Computed values

Crystal, Symmetry, Case, Theory, Calculated smallest direct gap [eV]
orthorhombic CdZn2Se3, Imm2, "(010) face, 18.7 Å film", PBE, 1.186